MoNiCu2 [P4mm], (110) surface, 9.1 Å film by HSE12s (remark: doubtful: it includes the strain energy of another functional's geometry) -> specific surface energy 2.07 J m-2
Ta-Ru compound TaRu, (010)-oriented film, about 10 Å thick, with Cu for the outermost Ru by HSE -> work function φ 4.62 eV
stannite CdCu₂GeS₄, (100) facet, 8.2 Å film by r²SCAN -> theoretical bandgap 0.71 eV [measured: bulk CdCu2GeS4 (orthorhombic, Pmn21): band gap 2.05 eV]
Y4P3Se [I4/mmm], neutral P interstitial, 32-atom cell by r²SCAN -> average DOS within approximately ±0.4 eV of the Fermi level 0.239 states/eV per atom
Ag2Cu3 [P4/mmm], (100) surface, 4.2 Å film by HSE -> work function φ 4.16 eV
Cu₂MgSe₄Si [No. 121], Sn_Si defect, 1 in 4 by RS-DDH -> theoretical largest energy gap near the Fermi level 1.465 eV, theoretical HOMO-LUMO gap 1.465 eV
Co-Ag compound Co₅Ag₃ [No. 156] by GGA-PBEsol -> C13 100.2 GPa, C33 270.5 GPa, C44 40.33 GPa, maximum local spin moment 1.742 μ_B, Poisson's ratio (Hill) 0.354
CsPdBr3 [C2/c], (110) surface, 12.7 Å film by N12 -> valence band maximum below the vacuum level 4.88 eV
Sc2IrO6 [P42/mnm] by MACE-MPA-0 (machine-learned potential) -> E_f -2.36 eV/atom
NNi₂Si₂Sr [No. 139] by OFR2 -> average DOS within approximately ±0.4 eV of the Fermi level 0.356 states/eV per atom
C₂N₃Nb₅Ta₅ [No. 156] by HSE -> E_f -0.85 eV/atom
Ti4Zn [I4/mmm], Ta substituting for Ti (next to 12 Ti), 1 in 20 by GGA-PBEsol -> average DOS within approximately ±0.4 eV of the Fermi level 1.211 states/eV per atom
WMoS₄ (tungsten molybdenum sulfide) [No. 35], two-dimensional structure, 2 layers by HSE06+D3(BJ) -> electron affinity χ 4.06 eV
Nb-Mo-Pt compound NbMo₅Pt₂ [No. 115] by r²SCAN -> calculated density 12.64 g/cm3, average nearest-neighbor distance 2.576 Å, a-axis length 5.011 Å, c 5.037 Å, average nearest-neighbor distance around Mo (CN = 14) 2.916 Å, average nearest-neighbor distance around Nb (CN = 14) 2.922 Å
La3Co3Bi [P63/m] by GGA-PBEsol (remark: without LO-TO splitting) -> highest-frequency Γ mode without LO–TO splitting 263 cm-1
Sc-Ir-Sn compound Sc₃Ir₂Sn [No. 123], (101) facet, 9.0 Å film by vdW-DF3-opt2 (remark: doubtful: it includes the strain energy of another functional's geometry) -> specific surface energy 1.80 J m-2